1. kotulskite (PdTe) (P6_3/mmc), [1-100]–[0001] shear strain: +3.38%: HSE06 average DOS within approximately ±0.2 eV of the Fermi level 0.358 states/eV per atom, Fermi velocity averaged over the Fermi surface 7.178 10⁵ m/s
2. AsFCl2 (Cm): PBE0 calculated band-gap energy 5.43 eV
3. V2GaS4 (I4_1/amd), ε_[110] = -1%, uniaxial: r2SCAN magnetic moment 0.00 μB/atom
4. Ag2In (C2/m): PBEsol atomic volume 18.5 A^3/atom
5. KMgBiCl6 (P312), at 3 gigapascals: rSCAN directionally averaged hole effective mass (harmonic mean) 2.482 m_e
6. Ca2IrZnO6 (C2/m): r2SCAN E_form -2.00 eV atom⁻¹
7. Hf2TiSiO8 (Cmm2), -3% biaxial strain in the (001) plane, other dimensions held: PBEsol (remark: doubtful) strain energy 34.17 meV atom⁻¹
8. Hg2Mg5S7 (I-4m2): PBEsol elastic Debye temperature θ_D 250.1 K